Calculated properties

Within r2SCAN on HSE06 geometries, Ga incorporated on the Al sublattice adjacent to an interstitial Cu atom in α-aluminum(III) oxide (charge +3, spin 1, about C1 symmetry, nucleus: Cu with 6 O at 1.90 to 1.92 Å and 1 Al at 2.28 Å, part of the defect and with the most spin) (remark: transition-metal guests' couplings missed their lab check; much of the isotropic part may be the PAW potential's error; the orbital term is left out, and may be large) is found to have an isotropic ⁶³Cu hyperfine coupling a of -249 MHz.
Within r2SCAN+rVV10, tetragonal (P42/nmc) HfO2 with Ca on 3.12% of the cation sites, compensating vacancies on 1.56% of the O sites and uncompensated vacancies on 3.12% of the O sites (stress-free, one quasi-random Hf31CaO61 cell) (remark: the tetragonal cell is distorted, and is tetragonal only on average) is found to have an effective coordination number of Ca of 6.5, a mean bond length of Ca of 2.348 Å, an effective coordination number of Hf of 6.4, a mean bond length of Hf of 2.131 Å, an effective coordination number of O of 3.4 and a mean bond length of O of 2.136 Å.
metallic silver (Ag) (space group Fm-3m) (tensile axis ∥ [211], all other σij = 0) was studied in DFT (r2SCAN) (remark: not checked against measurements; approximate; only a few wavevectors were tested), where its true stress at the first instability (an elastic one) equals 4.94 GPa and its engineering tensile strain at the first instability equals 7.6 %.
Within PBE0-D3(BJ)//ωB97X-D3(BJ), the gas-phase dissociative electron attachment e⁻ + LaCl2(OEt) → LaCl2⁻ + OEt (remark: not checked against measurements; a structure keeps a stray imaginary mode) is found to have a thermochemical threshold energy at 0 K of 3.64 eV.
AlN (wurtzite), Ca content 16.7% and Zr content 16.7% of cation sites ((0001) layer, +1% biaxial strain, one quasi-random Al32Ca8Zr8N48 structure, lowest polarization-inversion path found with no constraint on the path, 48 formula units) was studied in HSE06 on r2SCAN+rVV10 geometries, where its calculated band gap (at the transition state) equals 3.08 eV.
Mn incorporated on the Zr sublattice in monoclinic zirconium(IV) oxide (space group P2_1/c) (charge -1, spin 2, about C1 symmetry, nucleus: O with 3 Zr at 2.09 to 2.19 Å and 1 Mn at 2.28 Å, 2.28 Å from the atom with the most spin) was studied in hybrid DFT (HSE06), where its principal ¹⁷O hyperfine value (smallest in size) equals -8.88 MHz, its principal ¹⁷O hyperfine value (middle in size) equals -8.94 MHz, its principal ¹⁷O hyperfine value (largest in size) equals -14.3 MHz and its core-polarization part of the isotropic ¹⁷O hyperfine coupling equals 1.09 MHz.
Within DFT-PBEsol, a single Sn adatom on 4H-SiC(0001), with one H on each top Si atom (remark: the same calculation in r2SCAN+rVV10 missed its lab check on metal adatoms) is found to have an adsorption energy from the free atom (negative if bound) of -0.515 eV.
The etch step (*N)SiF3 + CH3F(g) → *N(CH3) + SiF4(g) (CH3F breaking the last Si-N back bond; once the site has reacted with 2 HF) on amorphous Si3N4 terminated with 4.3 F atoms and 4.3 NH groups per nm² (at the Si atom initially coordinated to three F at 1.57, 1.58 and 1.58 Å and one N at 1.67 Å, breaking the 1.67 Å bond, 1.16 nm² supercell) was studied in HSE06-D3(BJ)//r2SCAN+rVV10 (remark: r2SCAN+rVV10 missed its lab check on barriers; its edge-sharing tetrahedra may be unusually reactive; one patch of a glass that a learned potential made; one site of one small amorphous model; the surface is metastable, as it has a lower form), where its activation barrier (from the adsorbed state) equals 2.97 eV, its transition-state energy (relative to the separated reactants) equals 2.59 eV and its reverse barrier (from the adsorbed products) equals 3.49 eV.